low-cristobalite SiO2(101) (single-silanol coverage: 4.9 nm⁻²), band of the Si-O stretch of OH bonded to Si (mixed with the motion of the slab's own bonds; bend of OH bonded to Si; 5 modes per cell) at the reacting site before the step O-Ru(C5H5)(CO)2* + H2O → O-Ru(OH)(CO)2* + CpH (earlier: RuCpEt(CO)2 binds at O-H and loses Et as C2H6), 1.6 nm² supercell by r²SCAN+rVV10 → avg. bond length (stretching bonds) 1.633 Å, Cartesian force constant of the bonded pair projected onto the bond axis 25.6 eV/Å², relative contribution of the named vibration to the band 65 %
third saddle point along the reaction coordinate for Si–Ge cleavage by OH⁻ in water (SiGe modeled as a Si(OH)3-Ge(SiH3)3 cluster), 3 further explicit waters, etchant at 1 mol/L, associative path; at this point: H transfer by ωB97M-V/SMD//B3LYP-D4 → net atomic charge of the silicon centre from intrinsic atomic orbitals 1.91 e, leaving-germanium IAO charge -0.42 e
(0001) slab in vacuum with 10 cation layers cleaved from bulk wurtzite ZnO (space group P6_3mc), (2×2) cell, OH⁻(ads) on the (+) face, H⁺(ads) on the (−) face, 2 of each per 36 Å² by r²SCAN+rVV10 (remark: not checked against measurements) → average bond length d_avg of O coordinated to 3 metal atoms at the surface with negative polarization charge 1.89 Å, average Bader charge of 3-fold cation-coordinated oxygen at the negatively polarized surface -1.25 e, average cation–OH bond length for 3-fold coordinated OH on the negative polar surface 2.05 Å, mean atoms-in-molecules (AIM) charge of OH shared by 3 cations on the negatively poled face -0.65 e
Al(CH3)2 adsorbed on Al/Ir-terminated IrAl(110) precovered with 9.8 F per nm², 1.02 nm² cell by optB88-vdW//rev-vdW-DF2 (remark: the same calculation in rev-vdW-DF2 missed its lab check on clean surfaces; the surface itself rearranges; an adsorbed state may be short-lived; the layer has a lower arrangement that the search missed; the search may have missed a lower arrangement of the layer; may include a further rebuilding of the surface; it binds differently on the clean surface) → shift in adsorption energy vs. the clean surface (positive if weaker) -1.23 eV
amorphous In-Zn oxide (In:Zn = 1:3), O atom (of a hydroxyl; neighbours Zn at 2.02 Å (which has 4 O), Zn at 2.06 Å (4 O), In at 2.20 Å (5 O); H at 0.990 Å; 0.99 Å from the defect) at interstitial H (charge +1; as a hydroxyl; nearest metals Zn at 2.4 Å, Zn at 2.4 Å, Zn at 2.6 Å, Zn at 2.6 Å and In at 2.6 Å) by r²SCAN with a full core hole (remark: such values missed their lab check; a learned potential made the glass) → E_onset(with defect) − E_onset(without defect) for the same atom's O K-edge absorption 1.81 eV, O K-edge XANES centroid shift (same atom, with defect minus without) 0.97 eV
BN (space group F-43m), C on B's site next to interstitial H, charge -1, spin 1/2, about Cs symmetry, nucleus: C with 1 H at 1.03 Å and 2 N at 1.44 Å, part of the defect and with the most spin by r²SCAN on HSE06 geometries (remark: this charge is never the stable one; in a test radical the isotropic part was over 25% off the all-electron value) → isotropic ¹³C hyperfine coupling constant 591 MHz, dipolar ¹³C hyperfine coupling constant T (A∥ = a_iso + 2T) 44.3 MHz
amorphous In-Ga-Zn oxide (In:Ga:Zn = 10:1:1), O atom (bonded to 3 In and 1 Ga; 3.09 Å from the defect) at an O vacancy (charge 0; the missing O was bonded to 2 In and 1 Ga; nearest metals Ga at 1.5 Å, In at 1.6 Å, In at 2.3 Å, In at 3.2 Å and In at 3.5 Å) by r²SCAN (remark: not checked against measurements; a learned potential made the glass; with the core hole its sign may differ) → initial-state O 1s core-level binding energy shift relative to the O average in the defect-free film 0.12 eV, initial-state O 1s core-level shift (CLS) from the same atom's binding energy in the pristine structure -0.01 eV
gaseous TiH, name: titanium monohydride by B2GP-PLYP-D3(BJ)//ωB97X-D3(BJ) (remark: this method's mean absolute error is over its lab check's limit) → adiabatic electron affinity 0.63 eV
gas-phase chlorination of CpRu(CO)2Et by BCl3 to CpRu(CO)2Cl, with BCl2CH2CH3 as coproduct by ωB97X-D3(BJ) → ΔSr(T = 298 K, P = 1 bar) 19.3 J/(mol K), ZPE contribution to the enthalpy of reaction -0.4 kJ mol⁻¹
reaction Pt(CH2CHCH2)2(g) → Pt(s) + 2 CH2CCH2(g) + H2(g) by CCSD(T) with measured sublimation enthalpies → reaction enthalpy at 298 K 1.61 eV
W(110)–amorphous HfO2–W(110) junction with O added at an areal density of 6.2 nm⁻², O atom (bonded to 3 W at 2.06 to 2.35 Å and 1 Hf at 2.06 Å; 2.6 Å from the defect's centre; 1.4 Å outside the electrode's outer plane) at interstitial O (1.3 Å outside the electrode's outer plane) in a stack by PBEsol ΔSCF on r²SCAN geometries (remark: atoms' shifts narrowly missed their lab check; one small model of the interface; the stack has a lower, rebuilt form; includes a wider rearrangement of the stack) → O 1s core-level shift relative to the same atom in the defect-free structure 0.55 eV, O 1s ΔBE, initial-state part (with defect minus without, same atom) 0.46 eV, core-hole screening contribution to the O 1s shift with respect to the same atom in the absence of the defect 0.09 eV
theta-Al2O3 (space group C2/m), Si(Al), q = +1, point group Cs by r²SCAN → average distance between the defect Si atom and 4 neighboring O atoms 1.649 Å, total spin magnetic moment 0 Bohr magnetons
clean C54-TiSi2(001) slab, surface Ti atom (bonded to 8 Si, and to Cl of the adsorbate; 0.1 Å above the adsorbate-free surface's top heavy atom; one of 2 alike) beside reacted PCl3 (split into P (on Si and Ti) and 3 × Cl (on Ti)), at a coverage of 0.64/nm² by RPBE ΔSCF on r²SCAN+rVV10 geometries (remark: its lab check passed, but had no case like this; the thin slab distorts; the surface is metastable, as it has a lower form; other products may be lower) → Ti 2p3/2 binding energy shift relative to the substrate peak 0.81 eV
Ru(cymene)(chd) + CH3 → Ru(cyclo[C(CH(CH2)(CH3))CHCHC(CH3)CHCH])(chd) + CH4 in the gas phase, chd: 1,3-cyclohexadiene, cymene: p-cymene by PW6B95-D3(BJ)//ωB97X-D3(BJ) (remark: the same calculation in ωB97M-V missed its lab check on activation energies) → activation enthalpy ΔH‡ at 298 K for the doublet pathway from isolated reactants 44.4 kJ mol⁻¹
Si2CN4 (space group Aea2), Nb on Si's site by r²SCAN with HSE06 band edges (remark: such peaks were too low in GaN; this method missed its lab check on levels) → emission maximum assuming radiative electron capture by a center of charge +1 2.25 eV
cation-codoped polar orthorhombic Hf0.5Zr0.5O2 containing Y (12.5% of cation sites) and Mo (6.25% of cation sites), zero pressure, one Hf13Zr13Y4Mo2O64 SQS by HSE06 (remark: not checked against measurements) → orientationally averaged ε∞ 4.57